Simulation summary

CCSD(T)//ωB97X-D3(BJ) gives the electron-induced loss of a singly charged chlorine cation from gas-phase TiCl₂(OH)₂ leaving neutral TiCl(OH)₂ and 2 free electrons (remark: not checked against measurements; some of this molecule's thresholds have a large triples correction) an Eth (thermochemical, 0 K) of 16.99 eV. ωB97M-V//ωB97X-D3(BJ) gives the gas-phase dissociative electron attachment e⁻ + GaF3(C2H4) → GaF2(C2H4) + F⁻ (remark: not checked against measurements) an Eth (thermochemical, 0 K) of 1.95 eV.